First-principles data

Task: estimate the r2SCAN+rVV10 result for the (131) O4 Ti1 W1 surface [Cmcm].
Answer: work function Φ 4.63 eV

Q: What does r2SCAN+rVV10, for its lowest face give for Hg2In4O2SeS4Cl2 [Pm]?
A: The surface energy is 0.11 J/m2.

Task: estimate the r2SCAN+rVV10 result for Bi1 Cd2 I4 Sb1 [P2/m].
Answer: mass density 6.07 g/cc, decomposition energy ΔE_d (compound minus competing phases) 29 meV per atom and E_coh per atom 2.23 eV atom⁻¹

Q: What does r2SCAN, with independent particles give for Al2 C1 Pr1 Re2 [P4/mmm]?
A: The extinction coefficient k of the film at 365 nm is 2.37 and the thin-film refractive index (n) at λ = 365 nm is 2.76.

Q: What does r2SCAN give for the (001) CuAu-type CuGaS2 surface (remark: may be polar)?
A: The E_surf is 1.46 J/m2.

Task: estimate the derived from AMSET without the carriers' screening of phonons (r2SCAN's bands fitted to HSE06's, with spin-orbit coupling), and from the phonons' Boltzmann equation (r2SCAN) result for K1 Sb1 Sn1 [P3m1] (temperature: 600, bands: hse06, carriers: electrons, doping: 19).
Answer: maximum n-type thermoelectric figure of merit at 600 K (κ_L scaled from 300 K) 1.23

Q: What does r2SCAN give for Hf3 O8 Ti1 [P-1]?
A: The atomic volume is 11.1 Å³ per atom.

Task: estimate the r2SCAN+U result for Cu3 Ga1 O6 Sc2 [P63/mcm].
Answer: G 50 GPa and elastic modulus (E) 135 GPa

Q: What does r2SCAN give for the (100) surface of PbTi3O7 [P21/m]?
A: The valence band maximum below the vacuum level is 7.18 eV.

Task: estimate the r2SCAN result for Be1 N2 Si1 [R3m].
Answer: G 176 GPa and elastic modulus (E) 418 GPa

Task: estimate the HSE06, with r2SCAN's spin-orbit correction result for TlGaAl2As4 [Pmn21].
Answer: calculated photodiode E_g 1.17 eV

Q: What does rev-vdW-DF2 give for Sb1 Te4 [R-3m]?
A: The total magnetic moment per atom is 0.00 Bohr magnetons per atom.